Calculated properties

NaGaTe2 in I4/mcm by DD-RSH-CAM with spin-orbit coupling => calculated band gap 1.00 eV
ordered Ga0.25Al0.75P in #215, (310) face by r²SCAN => surface energy 1.29 J/m²
Sc3Sb2Te in P-3m1 by r²SCAN => enthalpy of formation -1.21 eV per atom
Ta6MoFe in #139 by r²SCAN => magnetic moment 0.00 μB/atom
ZrCu5B2 in #71 by r²SCAN => density 7.92 g/cc, energy relative to competing phases 308 meV/atom, atomization energy per atom 4.78 eV per atom, density of states at the Fermi level 0.38 per eV per atom
RbK2SmV2O8 in P-3m1, (01-11) surface by r²SCAN => surface energy 0.57 J/m²
alpha-GeSe by r2SCAN+D4 => sliding energy barrier 5.80 meV/Å², sliding barrier ΔE_slide (larger value if there are two inequivalent gaps) 5.80 meV/Å²
TaPt6Zn in #225 by r²SCAN => calculated band gap 0.00 eV
Cd3Mo(H2PO3)8·4H2O in #1 by r2SCAN+rVV10 => bulk modulus K 35 GPa
Ba2Pd5Au12 in #166, temperature: 900 by PET-MAD, by classical dynamics at 300 K => linear CTE at 300 K (MD, universal potential) 18.4 10⁻⁶/K
Ni3Bi2S2 in C2/m, (001) surface, no spin by r²SCAN => surface energy 0.25 J/m²
La3Ni4Si4 in Immm, (017) surface, no spin by GGA-PBEsol => electron work function 3.37 eV
In3SbTe2 in Immm by r2SCAN+rVV10 => G-modulus 27 GPa, E-modulus 68 GPa
sillenite-type Bi12GaO20 by r2SCAN+rVV10 => density 9.48 g/cc, energy relative to competing phases 18 meV/atom, atomization energy per atom 4.12 eV per atom, density of states at the Fermi level 0.36 per eV per atom
BaPb2H2(CO3)2 in #166 by the RPA on parting layers (on PBEsol's orbitals, with r2SCAN+rVV10's spacing and relaxation) => exfoliation energy per unit area at the RPA level 18.7 meV/Å²
ScNbN2 in #123 by r2SCAN+rVV10 => bulk modulus K 276 GPa
Cu2CdSnSeS3 in #8 by HSE => calculated band gap 0.97 eV
SrV3O9 in C2221 by r²SCAN => G-modulus 11 GPa, E-modulus 30 GPa
LiTbCu2P2 in P-3m1 by r²SCAN => cell volume per atom 15.0 Å^3/atom
GaZr4N3 in P63/mmc by r²SCAN => cell volume per atom 14.1 Å^3/atom
Ga3SiCN3 in #156 by r²SCAN => cell volume per atom 11.1 Å^3/atom
B4C in Cm by the study of doping limits (r2SCAN, against HSE06's band edges) => n-type doping limit below the conduction band minimum 2.33 eV, p-type doping limit relative to the valence band maximum -0.58 eV, larger of the n-type and p-type doping limits 2.33 eV
Nb2Cr2C3 in C2/m by r²SCAN => G-modulus 152 GPa, E-modulus 373 GPa
ordered In1.5Ga0.5O3 in #148 by the study of doping limits (r2SCAN, against HSE06's band edges) => n-type doping limit below the conduction band minimum -1.77 eV, p-type doping limit relative to the valence band maximum 1.10 eV, lesser of the p-type doping limit above E_V and the n-type doping limit below E_C -1.77 eV